We ran r²SCAN on Se1 Si64 [P-43m, no. 215] and found that its nearest neighbours (Si–Si) is 2.35 Å and its nearest neighbours (Si–Se) is 2.48 Å.

We ran r²SCAN on As2 O1 Yb4 [I4/mmm, no. 139] and found that its nearest neighbours (Yb–O) is 2.25 Å and its nearest neighbours (Yb–As) is 2.92 Å.

When Pd2In2O7 [Fd-3m] is calculated with r²SCAN, the nearest neighbours (Pd–O) is 1.98 Å and the nearest neighbours (In–O) is 2.15 Å.

When V3O7 (trivanadium heptaoxide) [C2/c, no. 15] is calculated with r2SCAN+U, the nearest neighbours (V–O) is 1.57 Å.

We ran r2SCAN+rVV10 on CaCl2-type calcium dibromide [Pnnm, no. 58] and found that its nearest neighbours (Ca–Br) is 2.88 Å.

We ran r²SCAN on F7 Nb1 Sr1 [P21/m, no. 11] and found that its nearest neighbours (Nb–F) is 1.91 Å and its nearest neighbours (Sr–F) is 2.48 Å.

We ran r²SCAN on Br1 H3 Li4 O3 [P21/m, no. 11] and found that its nearest neighbours (O–H) is 0.96 Å, its nearest neighbours (Li–O) is 1.92 Å and its nearest neighbours (Li–Br) is 2.56 Å.

We ran r2SCAN+rVV10 on TaTe4 (tantalum tetratelluride) [P4/mcc, no. 124] and found that its nearest neighbours (Ta–Te) is 2.88 Å.

When ZnVO3 [Cmcm] is calculated with r2SCAN+U, the nearest neighbours (V–O) is 1.65 Å and the nearest neighbours (Zn–O) is 1.90 Å.

When AsOF3 [P1] is calculated with r2SCAN+rVV10, the nearest neighbours (As–F) is 1.66 Å and the nearest neighbours (As–O) is 1.66 Å.

When Ag5 F7 [P-1, no. 2] is calculated with r²SCAN, the nearest neighbours (Ag–F) is 2.12 Å.

We ran r2SCAN+U on O4 Ta1 Ti1 [Cmm2, no. 35] and found that its nearest neighbours (Ta–O) is 1.93 Å and its nearest neighbours (Ti–O) is 1.97 Å.

When Han purple (BaCuSi2O6) [I4/mmm, no. 139] is calculated with r²SCAN, the nearest neighbours (Si–O) is 1.61 Å, the nearest neighbours (Cu–O) is 1.93 Å and the nearest neighbours (Ba–O) is 2.92 Å.

When AgInS2 (AIS) [R-3m, no. 166] is calculated with r²SCAN, the nearest neighbours (In–S) is 2.65 Å and the nearest neighbours (Ag–S) is 2.78 Å.

When C1 F1 Th1 [C2/m, no. 12] is calculated with r²SCAN, the nearest neighbours (C–C) is 1.44 Å, the nearest neighbours (Th–C) is 2.37 Å and the nearest neighbours (Th–F) is 2.52 Å.

When Ag1 Bi1 F4 [P4/mmm, no. 123] is calculated with r²SCAN, the nearest neighbours (Bi–F) is 2.38 Å and the nearest neighbours (Ag–F) is 2.54 Å.